Computed values

- amorphous In-Ga-Zn oxide (In:Ga:Zn = 1:3:2), O atom (bonded to 1 In, 1 Ga and 1 Zn; 3.58 Å from the defect) at an O vacancy holding two H (charge +2; as one H on metal and a hydroxyl; the missing O was bonded to 2 In and 1 Ga; nearest metals Ga at 1.9 Å, In at 2.1 Å, In at 2.2 Å, Ga at 3.2 Å and Ga at 3.2 Å): DFT (r2SCAN) (remark: not checked against measurements; a learned potential made the glass; without the cell's charged background, about 0.2 eV higher per unit of positive charge; with the core hole its sign may differ) O 1s XPS binding energy shift (initial-state approximation) referenced to the mean of all O sites in the defect-free film -0.16 eV, O 1s BE shift (initial state only, same atom, defective minus pristine) 0.43 eV